1. Pd₃SnO₈ in P2₁/c: r²SCAN lattice thermal conductivity in its best direction at 300 K by the Boltzmann equation in r2SCAN 35.42 W/(m K)